First-principles data

With PBEsol, we obtain for the (100) surface of Ti2Mo2CN (Imm2) (6.3 Å film) an average DOS within approximately ±0.2 eV of the Fermi level of 0.927 states/eV per atom.

With PBEsol, we obtain for tetragonal ZrTa2 (I4/mmm, tetragonal) an average DOS within approximately ±0.2 eV of the Fermi level of 1.284 states/eV per atom and an average Fermi velocity of 3.700 10⁵ m/s.

With PBEsol, we obtain for a Pt-on-Ru substitution in tetragonal LaRu2Al2B (P4/mmm, tetragonal) (1 in 8) an average DOS within approximately ±0.4 eV of the Fermi level of 0.398 states/eV per atom.

Calculations on a neutral missing Ge atom (site 2 of 2) in monoclinic ordered Hf0.5Zr0.5GeO4 (C2, monoclinic) (24-atom cell, from the pure elements) with r²SCAN yield a defect formation enthalpy ΔHf of 10.97 eV.

With PBE, we obtain for monoclinic Mg5Cd (C2/m, monoclinic) an average DOS within approximately ±0.4 eV of the Fermi level of 0.382 states/eV per atom.

Calculations on rhombohedral BeGePAs (R3m, rhombohedral) with r²SCAN+D3(BJ) yield an average DOS within approximately ±0.2 eV of the Fermi level of 0.047 states/eV per atom.

With PBEsol, we obtain for a neutral Te-on-Ga antisite in a sheet of GaTe (36-atom cell) a thickness t measured between outermost atomic centres of 5.825 Å, an average nearest-neighbor outward relaxation at the defect site of 0.261 Å and a maximum atomic displacement in the host lattice of 0.892 Å.

Calculations on trigonal SnGeSi (P3m1, trigonal) with PBEsol yield an average DOS within approximately ±0.4 eV of the Fermi level of 0.073 states/eV per atom.

Calculations on a neutral missing O atom (next to 1 Nb, 1 Ru and 1 Ti) in orthorhombic TiRu2NbO8 (Cmmm, orthorhombic) (24-atom cell, from the pure elements) with PBEsol (remark: doubtful) yield a defect formation enthalpy ΔHf of 4.45 eV.

With PBEsol, we obtain for Fe2PtPd (Pmmm) a softest optical mode frequency at q = 0 (negative if unstable) of 92.33 cm^-1.

With PBE, we obtain for the (11-20) surface of layered hexagonal scandium nitride (5.5 Å film) a surface energy per unit area of 1.41 J m-2.

Calculations on a neutral Hf vacancy in HfPtSi (Pnma) (24-atom cell, from the pure elements) with PW91 (remark: doubtful: it includes the strain energy of another functional's geometry) yield a defect formation enthalpy ΔHf of 3.52 eV.

With r²SCAN+rVV10, we obtain for rutile nickel fluoride (P4_2/mnm, tetragonal) (under -0.8% of biaxial strain in the (001) plane) a max. atomic spin moment ms of 1.698 μB. Measurements on unstrained NiF2 (rutile, P42/mnm) find an ordered moment of 2 μB (for Ni).

Calculations on the (110) surface of chalcopyrite CuInSe2 (I-42d) (4.1 Å film) with PBE+D3 yield a calculated energy band gap of 1.31 eV. In experiments on bulk CuInSe2 (chalcopyrite, I-42d), the band gap is 1.0 eV (298 K).

With PBE, we obtain for the (010) surface of monoclinic PdNiGe2 (P2_1/m, monoclinic) (3.6 Å film) an average nearest-neighbor distance of 2.379 Å, a slab thickness d between the centres of the outermost atoms of 2.971 Å and a minimum interatomic distance of 2.326 Å.

Calculations on an O-on-C substitution in trigonal NbMoCN (P3m1, trigonal) (25% O) with rSCAN yield an average DOS within approximately ±0.4 eV of the Fermi level of 0.363 states/eV per atom.

With PBE+D3(BJ), we obtain for a two-dimensional structure of hexagonal MoSSe (P6_3mc, hexagonal) (4 layers) (remark: doubtful: the gap is so narrow that the bands may be crossed or inverted) a calculated minimum direct band gap of 0.220 eV.

With optB88-vdW, we obtain for an As-on-P substitution in antifluorite diiridium phosphide (1 in 8) an average DOS within approximately ±0.4 eV of the Fermi level of 0.338 states/eV per atom.

Calculations on a two-dimensional structure of trigonal ordered GaSe0.5S0.5 (P3m1, trigonal) (2 layers) with PBEsol+D3(BJ) yield a calculated energy band gap of 1.63 eV.

Calculations on the (11-20) surface of InAl2N2As (P3m1) (5.2 Å film) with r²SCAN+D3(BJ) yield a calculated energy band gap of 0.43 eV.

With r²SCAN, we obtain for a Mo-on-Ti substitution in hexagonal TiS (titanium monosulfide) (P6_3/mmc, hexagonal) (1 in 18) an average DOS within approximately ±0.4 eV of the Fermi level of 0.619 states/eV per atom.

Calculations on the (11-20) surface of Si2CGe (P3m1) (5.1 Å film) with PBEsol yield an E_vac − EF of 4.98 eV.

With PBE, we obtain for the (11-20) surface of trigonal TiSiC2 (P3m1, trigonal) (8.1 Å film) an electron affinity (EA) of 3.31 eV.

Calculations on an In-on-Al substitution in delafossite silver aluminate (R-3m, rhombohedral) (1 in 7) with r²SCAN (remark: doubtful) yield a substitution energy of 4.59 eV.